Simulation summary

Ba2In7Al (P-4m2)
functional: r2SCAN meta-GGA
volume per atom: 29.4 Å^3/atom